formula & case & method & remark & result \\
\hline
interstitial H near the interface of SiO2 on Si(001) & 0.6 Å into the amorphous SiO2 from interface 1, bonded to 2 Si at charge +1, bonded to 1 Si at charge -1 & HSE06 & one site in one model; a metastable level; its rebonding leaves an atom further out short of a bond; this method missed its lab check; includes rebonding & ε_vert(0→-1) − EV(Si) 1.10 eV; energy gained by relaxing the defect in charge state -1 from the geometry of charge state 0 0.31 eV; mass-weighted distortion ΔQ (0/-1) 7.8 amu^½ Å \\
V_Si near the interface of HfO₂/SiO₂ on Si(110) & 6.5 Å into the Si from interface 4, the lower (110) face of Si against SiO2, at a site bonded to 4 Si & HSE06 & one site in one model; a nearby site is lower; a lower state of another sort isn't counted; this method missed its lab check; includes rebonding & ε_vert(-1→-2) − EV(Si) 1.26 eV; energy gained by relaxing the defect in charge state -2 from the geometry of charge state -1 0.37 eV; ε_vert(-2→-1) − EV(Si) 0.61 eV; energy gained by relaxing the defect in charge state -1 from the geometry of charge state -2 0.27 eV; mass-weighted distortion ΔQ (-1/-2) 11.7 amu^½ Å \\